First-principles data

| compound | symmetry | system | functional | remark | result |
|---|---|---|---|---|---|
| RbZnGaBr6 | P312, #149 | - | PBEsol | - | lowest optical-branch frequency at the BZ center (negative for an imaginary mode) 46.49 cm-1; average high-frequency dielectric constant 3.478; directionally averaged long-wavelength refractive index 1.865; birefringence n∥ − n⊥ relative to the optic axis -0.233 |
| Ta2WCo | Fm-3m, #225 | - | r²SCAN | - | lowest optical-branch frequency at the BZ center (negative for an imaginary mode) 152.5 cm-1 |
| W2OF8 | C2/m, #12 | - | LDA | - | lowest optical-branch frequency at the BZ center (negative for an imaginary mode) 51.88 cm-1 |
| Ga6P2As3Sb | P-4m2, #115 | (001) plane strained biaxially by +1% | HSE06 | - | lowest optical-branch frequency at the BZ center (negative for an imaginary mode) 52.42 cm-1 |
| Na3Ca3P2Sb | P-62m, #189 | - | PBEsol | - | lowest optical-branch frequency at the BZ center (negative for an imaginary mode) 99.49 cm-1 |
| Cd2TiO4 | C2/m, #12 | - | PBEsol | - | lowest optical-branch frequency at the BZ center (negative for an imaginary mode) -117.8 cm-1; average high-frequency dielectric constant 6.424; directionally averaged long-wavelength refractive index 2.534 |
| SrOBr | C2/m, #12 | keeping the CaOBr lattice | LDA | - | lowest optical-branch frequency at the BZ center (negative for an imaginary mode) 62.05 cm-1 |
| cubic trivanadium silicide | - | uniaxial strain ε = +1.6% along [111] | r²SCAN | doubtful | lowest optical-branch frequency at the BZ center (negative for an imaginary mode) 120.6 cm-1 |
| BaMgIn3 | I-4m2, #119 | (001) plane strained biaxially by +1% | PBEsol | - | lowest optical-branch frequency at the BZ center (negative for an imaginary mode) 42.91 cm-1 |
| LiCa4B3N6 | Im-3m, #229 | - | HSE06 | - | lowest optical-branch frequency at the BZ center (negative for an imaginary mode) 139.2 cm-1 |
| half-Heusler ZrCoAs | - | (001) plane strained biaxially by -1.2% | PET-OMat-S (machine-learned potential) | - | lowest optical-branch frequency at the BZ center (negative for an imaginary mode) 206.8 cm-1; lattice thermal conductivity at room temperature, averaged over x, y and z 20.03 W/mK; phonon thermal conductivity perpendicular to the c-axis at room temperature 20.14 W/mK; κph ∥ c at room temperature 19.81 W/mK; isotopically pure lattice thermal conductivity κ_pure at room temperature, averaged over x, y and z 20.66 W/mK |
| ZnSeF | C2, #5 | - | MACE-MPA-0+D3(BJ) (machine-learned potential) | - | lowest optical-branch frequency at the BZ center (negative for an imaginary mode) 78.68 cm-1 |